Computed values

crystal, symmetry, case, theory, remark, result
clean AlN(10-10) surface, -, "surface Al atom (bonded to 3 N, and to Cl of the adsorbate; level with the adsorbate-free surface's top heavy atom; Al-N 1.84 to 1.94 Å, Al-adsorbate Cl 2.24 Å; one of 2 alike) beside intact adsorbed TiCl4, coverage 1.08 per nm²", r2SCAN ΔSCF on r2SCAN+rVV10 geometries, "its lab check passed, but had no case like this; partly dissociated, with a bond stretched by over 18%; its calibration, in a metal, may not carry over", Al 2p3/2 XPS binding energy referred to the vacuum level of the surface before adsorption and calibrated to a single measured peak 78.76 eV
a-SiC:H with 42 at.% H (modeled as Si₄₀C₄₄H₆₀), -, "reaction Si-Si + HF → Si-F + H-Si of one molecule with one Si-Si bond, at the bond with the lowest transition state found", PBE0-D3(BJ) on r2SCAN+rVV10 geometries, "barely checked against measurements; the glass is a bond-switching model; probably about 0.2 eV too low, to judge by coupled cluster on molecules", ΔE‡ relative to the molecule's lowest minimum beside the bond 1.22 eV
ZrNiSb, Pnma, "r2SCAN structure, axes b < a < c", r2SCAN + spin-orbit coupling + Boltzmann transport with a constant mean free path, not checked against measurements, "orbital MR (B ⊥ I, Bλ = 100 T nm, three-axis average) 2.3 %; orbital MR (B ⊥ I, Bλ = 1000 T nm, three-axis average) 51 %; orbital Δρ∥/ρ0 averaged over three axes at Bℓ = 100 T·nm 0.79 %; orbital Δρ∥/ρ0 averaged over three axes at Bℓ = 1000 T·nm 17 %"
hexagonal InN, -, "Mo_In, with chemical potentials relative to the elements of -1.07 eV for Mo and 0 eV for In", r2SCAN with HSE06 band edges + a hydrogenic model with r2SCAN's band mass, an unsure finite-size correction; not checked against measurements, formation energy at the VBM for charge state +2 -2.38 eV; formation energy at the VBM for charge state +1 -1.72 eV; formation energy at the VBM for charge state 0 -1.05 eV
"EtCOOH adsorbed on TiN(111), with a full layer of O in the places of the next N", -, "coverage 1.08 per nm², intact", r2SCAN+rVV10, "an idealized termination; at best metastable, as a reacted form is lower in r2SCAN+rVV10; a bond of the surface opens", "adsorbate charge state from Bader charge analysis (net charge, electron gain negative) 0.09 e; Δφ upon adsorption -2.43 eV"
ZnInGaO₄, R3m, Ag_Zn, r2SCAN with HSE06 band edges, such peaks were too low in GaN; this method missed its lab check on levels, luminescence peak if a centre of charge +1 captures an electron radiatively 0.93 eV
amorphous indium gallium oxide (In:Ga = 1:5 in atomic ratio) with interstitial hydrogen, -, "180-atom sample no. 6, Fermi level at the conduction band minimum, against ½H2", HSE06 (relaxed in HSE06), "a learned potential made the glass; the activation energy is too high, to judge by measurements", ΔEf(min) + ΔEm(long-range) for charge state +1 0.89 eV
"GeH₄ adsorbate on clean α-quartz SiO₂(0001), siloxane-terminated", -, "coverage 0.70 per nm², intact", rev-vdW-DF2//r2SCAN+rVV10, not checked against measurements, "adsorption energy, negative when adsorption is favourable -0.17 eV"